First-principles data

LDA (VWN) run on Ti3TaIn2 in No. 123, at 2.5 GPa finished: D(E) averaged from about 0.2 eV below to about 0.2 eV above E_F = 0.730 states/eV per atom
HSE run on ScAu4 in No. 87 finished: D(E) averaged from about 0.2 eV below to about 0.2 eV above E_F = 0.230 states/eV per atom